Computed values

Calculations on [RuO$_2$(C$_6$H$_6$O$_7$)(H$_2$O)] in water (trigonal bipyramidal, triplet, ligand bound by 1 alcohol O and 1 carboxyl O, protonated at carboxyl O ×2; ligand, in any protonation state: citrate) with ωB97M-V/SMD//B3LYP-D4 with no outer waters yield a Ru–O Wiberg bond order to the ligand's alcohol group of 0.68, a ligand carboxyl O–Ru Wiberg bond order of 0.46, a ruthenium–oxo Wiberg bond order (WBO) of 1.49 and a Ru–O(water) Wiberg bond order of 0.28.